DFT results

| Crystal | Symmetry | Functional | Total magnetic moment per atom [μ_B/atom] |
|---|---|---|---|
| La6Co2Ru | C2/m | r²SCAN | 0.00 |